Computed values

Calculations on substrate-free 1L 2H-WS2 with one Hf adatom with HSE06 hybrid DFT (remark: the same atoms are lower as another defect; such sites, shapes and spins missed their lab check) yield a shortest Hf–S interatomic distance at charge -1 of 2.29 Å, a Δz of Hf above the outermost atomic plane (q = -1) of 1.00 Å and a Bader net charge on hafnium in charge state -1 of 1.46 e.